{"formula": "tetragonal Nb4Rh", "sg": "I4/m, no. 87", "xc": "SevenNet-l3i5 (machine-learned potential)", "shear modulus (Hill average) [GPa]": 30.72, "Young's modulus (Hill average) [GPa]": 87.17, "elastic constant C11 [GPa]": 214.6, "elastic constant C12 [GPa]": 148.8, "elastic constant C13 [GPa]": 162.3, "elastic constant C33 [GPa]": 240.8}
{"formula": "monoclinic LiSSb", "sg": "P2_1/m, no. 11", "xc": "vdW-DF3-opt2", "shear modulus (Hill average) [GPa]": 19.69, "Young's modulus (Hill average) [GPa]": 48.68, "Poisson's ratio (Hill average)": 0.236, "longitudinal speed of sound in a polycrystal [km/s]": 3.844, "transverse speed of sound in a polycrystal [km/s]": 2.259, "elastic Debye temperature [K]": 261.9}